First-principles data

Within r²SCAN, V11Ru (space group Immm, #71) is found to have a wavelength (dip in reflectance) of 430 nm and a reflectance (dip in reflectance) of 53 %.
Rh2AuAl3 (space group P4/mmm, #123) was studied in r²SCAN, where its wavelength (dip in reflectance) equals 550 nm and its reflectance (dip in reflectance) equals 44 %.
Within r²SCAN, ScAu2Zn3 (space group P6/mmm, #191) is found to have a wavelength (dip in reflectance) of 490 nm and a reflectance (dip in reflectance) of 46 %.
HfTiRuRh (space group F-43m, #216) was studied in r²SCAN, where its wavelength (dip in reflectance) equals 580 nm and its reflectance (dip in reflectance) equals 42 %.
Sc4SnSbO (space group Cmcm) was studied in r²SCAN, where its wavelength (dip in reflectance) equals 650 nm and its reflectance (dip in reflectance) equals 38 %.
MgZr4 (space group I4/m, #87) was studied in r²SCAN, where its wavelength (dip in reflectance) equals 420 nm and its reflectance (dip in reflectance) equals 53 %.
CaPt2Au3 (space group P6/mmm) was studied in r²SCAN, where its wavelength (dip in reflectance) equals 460 nm and its reflectance (dip in reflectance) equals 49 %.
Sc2NiPtC (space group P4/mmm, #123) was studied in r²SCAN, where its wavelength (dip in reflectance) equals 610 nm and its reflectance (dip in reflectance) equals 48 %.
Within r²SCAN, Ba3Pd4Zn2 (space group C2/m, #12) is found to have a wavelength (dip in reflectance) of 520 nm and a reflectance (dip in reflectance) of 42 %.
Within r²SCAN, Mg8Ir2In (space group Cm, #8) is found to have a wavelength (dip in reflectance) of 560 nm and a reflectance (dip in reflectance) of 60 %.
Ti3Nb3GeSi2 (space group P-62m, #189) was studied in r²SCAN, where its wavelength (dip in reflectance) equals 440 nm and its reflectance (dip in reflectance) equals 41 %.
Within r²SCAN, Ho3Rh3Ga8 (space group Immm, #71) is found to have a wavelength (dip in reflectance) of 480 nm and a reflectance (dip in reflectance) of 48 %.
YCu2Al4 (space group Pnma, #62) was studied in r²SCAN, where its wavelength (dip in reflectance) equals 720 nm and its reflectance (dip in reflectance) equals 52 %.
Within r²SCAN, Sr4Cu3Au (space group Pmm2) is found to have a wavelength (dip in reflectance) of 720 nm and a reflectance (dip in reflectance) of 56 %.
BaNi2SnSb (space group P4/nmm, #129) was studied in r²SCAN, where its wavelength (dip in reflectance) equals 460 nm and its reflectance (dip in reflectance) equals 29 %.
Within r²SCAN+rVV10, CaPdBi2 (space group Cmcm, #63) is found to have a wavelength (dip in reflectance) of 390 nm and a reflectance (dip in reflectance) of 44 %.